Calculated properties

HfAlSi (#153) by rSCAN => cell volume per atom 17.2 Å3/atom